Calculated properties

According to DFT-LDA, a neutral Cl-on-Mo antisite (Cl_Mo) (site 2 of 6) in Li₂Mo₆P₃Cl₃ in Pm, no. 6 (28 atoms per supercell, pure elements as reference) (remark: doubtful: it includes the strain energy of another functional's geometry) has a formation energy of 1.04 eV.
According to PET-OMat-S (machine-learned potential), a neutral Mo-on-Nb antisite (Mo_Nb) in TaNb₂MoAl₁₂ in Pmmm, no. 47 (32 atoms per supercell, pure elements as reference) has a formation energy of 0.52 eV.
According to PET-OMat-S (machine-learned potential), a neutral Si vacancy (4-fold site) in gamma-Si3N4 in Fd-3m (28-atom cell, Si-rich) (remark: doubtful: the cell, or its vacuum, may be too small for this result) has a formation energy of 9.28 eV.
According to DFT (PBEsol), a neutral vacant C site (Va_C) (site 2 of 2) in Zr₅Al₂C₃ in C2/m, no. 12 (30 atoms per supercell, pure elements as reference) has a formation energy of 3.09 eV.
At the MACE-MPA-0 (machine-learned potential) level, a neutral vacant Al site (Va_Al) (site 1 of 3) in ordered Al₁.₅Ga₀.₅O₃ in Cm, no. 8 (30 atoms per supercell, pure elements as reference) shows a formation energy of 12.71 eV.
At the PET-OMat-S (machine-learned potential) level, a neutral vacant Pd site (Va_Pd) in PdNi in R-3m, no. 166 (Ni-rich environment, 32 atoms per supercell) shows a formation energy of 1.53 eV.
According to SevenNet-l3i5 (machine-learned potential), a neutral vacant Mo site (Va_Mo) in HfMoN₂ in P-6m2, no. 187 (36 atoms per supercell, pure elements as reference) has a formation energy of 1.56 eV.
At the PET-OMat-S (machine-learned potential) level, a neutral vacant As site (Va_As) in barium manganese arsenide (BaMn₂As₂) in I4/mmm, no. 139 (25 atoms per supercell, pure elements as reference) shows a formation energy of 2.96 eV.